Simulation summary

r²SCAN with semicore states run on amorphous InGaZnO4 (cooled at 270 K/ps), O atom (bonded to 2 In and 1 Zn at 1.86 to 2.08 Å), defect-free, quenched sample 2 (remark: such values missed their lab check; a learned potential made the glass) finished: NQCC C_Q for ¹⁷O = 4.66 MHz